Simulation summary

(010)-oriented orthorhombic AlMnSi surface in Pnma, film thickness 4.5 Å / HSE06 hybrid DFT / largest local magnetic moment (spin contribution): 3.655 μ_B
tetragonal Cd2SSe in I41/amd, neutral vacant Se site, 32-site supercell, all Δμ = 0 relative to the elemental phases / HSE06 hybrid DFT (remark: doubtful: it includes the strain energy of another functional's geometry) / ΔEf: 2.43 eV
VSn3S6Se2 in P2/m / DFT-LDA / density of states within about 0.4 eV of the Fermi energy: 0.363 states/eV per atom / near-EF spin polarization: 51.15 % / largest local magnetic moment (spin contribution): 0.934 μ_B
paramontroseite vanadium dioxide / HSE06 hybrid DFT / largest local magnetic moment (spin contribution): 0.883 μ_B
orthorhombic PdNbSi in Pnma / PET-OMat-S (machine-learned potential) / formation enthalpy: -0.71 eV/atom
monoclinic AuPtHf2 in P21/m / PET-OMAD-S (machine-learned potential) / lowest optical phonon frequency at Γ (imaginary shown as negative): 53.84 cm⁻¹
trigonal Zn3SSe2 in P3m1, neutral vacant Zn site (site 4 of 6), 36-site supercell, all Δμ = 0 relative to the elemental phases / DFT (PBEsol) / ΔEf: 3.75 eV
(010)-oriented monoclinic Pt4Ca3Si2 surface in C2/m, film thickness 4.2 Å / HSE06 hybrid DFT / E_vac − EF: 3.35 eV